rVV10 predicts that Sn$_{2}$As$_{2}$STe$_{4}$ (space group P-3m1) has a ΔE$_{f}$ of -0.2 eV/atom.

PET-MAD-S 1.6 (machine-learned potential) gives SrAu2CuGe (space group Imm2) a ΔE$_{f}$ of -0.4 eV/atom.

r²SCAN+SOC gives HfTa$_{3}$CN$_{3}$ (space group Amm2) (remark: doubtful: it includes the strain energy of another functional's geometry) a ΔE$_{f}$ of -1.2 eV/atom.

DFT-r2SCAN gives Zn$_{2}$ZrTiO$_{6}$ (space group R3) a ΔE$_{f}$ of -2.7 eV/atom.

r²SCAN+D3(BJ)-ATM gives monoclinic InTaO$_{4}$ a ΔE$_{f}$ of -2.7 eV/atom.

RPA@r²SCAN gives ZnSiF$_{6}$ (space group R-3) a ΔE$_{f}$ of -3.1 eV/atom.

DFT-HSE06 predicts that Hg₄SSeTe₂ (space group Amm2) has a ΔE$_{f}$ of -0.2 eV/atom.

DFT-HSE06 gives CaMg$_{6}$Sc (space group P-6m2) (remark: doubtful: it includes the strain energy of another functional's geometry) a ΔE$_{f}$ of 0.0 eV/atom.

MACE-MPA-0+D3(BJ) (machine-learned potential) gives AlBiSe3 (space group C2/m) a ΔE$_{f}$ of -0.5 eV/atom.

DFT (LDA) predicts that WMo2S5Te (space group P3m1) has a ΔE$_{f}$ of -0.9 eV/atom.

optB86b-vdW gives Sc$_{4}$Cu$_{4}$O$_{4}$SSe$_{3}$ (space group P4mm) (remark: doubtful: it includes the strain energy of another functional's geometry) a ΔE$_{f}$ of -2.0 eV/atom.

DFT-r2SCAN predicts that LaYV$_{2}$O$_{8}$ (space group I-4m2) has a ΔE$_{f}$ of -3.3 eV/atom.

DFT-r2SCAN gives W$_{2}$Mo$_{4}$RuAg (space group Pmmm) a ΔE$_{f}$ of 0.3 eV/atom.

DFT-r2SCAN predicts that Cs$_{3}$Au$_{2}$Br (space group Immm) has a ΔE$_{f}$ of -0.9 eV/atom.

DFT-PBEsol gives TiNi2Pb (space group Fm-3m) a ΔE$_{f}$ of -0.2 eV/atom.

DFT-r2SCAN predicts that LaRhH6 (space group R-3m) has a ΔE$_{f}$ of -0.5 eV/atom.

AM05 predicts that NiCo$_{2}$Pd (space group P4mm) has a ΔE$_{f}$ of 0.0 eV/atom.

DFT-PBEsol predicts that SrIr$_{3}$Ga$_{2}$ (space group P6/mmm) has a ΔE$_{f}$ of -0.5 eV/atom.

optB88-vdW predicts that Zr$_{3}$InB (space group Pm-3m) has a ΔE$_{f}$ of -0.4 eV/atom.

PET-MAD-S 1.6 (machine-learned potential) gives ZrTa2Ru3 (space group P4/mmm) a ΔE$_{f}$ of -0.5 eV/atom.

PET-OMat-S (machine-learned potential) gives WTi$_{5}$ (space group C2/m) a ΔE$_{f}$ of 0.0 eV/atom.

SCAN+rVV10 predicts that half-Heusler TiIrAs (space group F-43m) has a ΔE$_{f}$ of -1.1 eV/atom.

r²SCAN+rVV10 predicts that V$_{2}$RuNiSn$_{2}$ (space group I-42d) has a ΔE$_{f}$ of -0.1 eV/atom.

DFT-HSE06 predicts that Cu$_{2}$CaSnSSe$_{3}$ (space group Cm) has a ΔE$_{f}$ of -0.8 eV/atom.

PET-MAD-S 1.6+D3(BJ) (machine-learned potential) gives K$_{2}$AlF$_{5}$ (space group P4/mmm) a ΔE$_{f}$ of -3.6 eV/atom.

DFT-HSE06 predicts that Y2PdSn3 (space group Cm) (remark: doubtful: it includes the strain energy of another functional's geometry) has a ΔE$_{f}$ of -0.8 eV/atom.

DFT-PBEsol gives LuInGa$_{2}$N$_{4}$ (space group I-4) a ΔE$_{f}$ of -0.6 eV/atom.

WC predicts that Sn$_{7}$STe$_{6}$ (space group R-3m) (remark: doubtful: it includes the strain energy of another functional's geometry) has a ΔE$_{f}$ of -0.4 eV/atom.

DFT-HSE06 gives TaTi$_{2}$MoCo$_{2}$ (space group Fmm2) a ΔE$_{f}$ of 0.0 eV/atom.

DFT-HSE06 gives SrLuCo4Ge4 (space group Cmmm) a ΔE$_{f}$ of -0.3 eV/atom.

r²SCAN+D3(BJ)-ATM gives BaAs$_{2}$Bi (space group C2/m) a ΔE$_{f}$ of -0.7 eV/atom.

DFT-r2SCAN gives La$_{4}$Fe$_{2}$Zn$_{2}$BC (space group I4/mmm) (remark: doubtful) a ΔE$_{f}$ of -0.1 eV/atom.